Computed values

| compound | system | method | remark | net areal charge density σ_Bader of the lower NiAl [e/nm²] | electrons lost per unit area by the Ti2ON (Bader analysis, negative if gained) [e/nm²] | net Bader charge per unit area on the top NiAl [e/nm²] |
|---|---|---|---|---|---|---|
| CsCl-type NiAl(110) / about 10 Å of melt-quenched Ti2ON / CsCl-type NiAl(110) junction | 3 small samples computed, value for the lowest in energy, bottom layer written first and top layer last, close-packed atomic rows parallel | DFT-r2SCAN | a learned potential made the glass | -1.7 | 3.6 | -1.9 |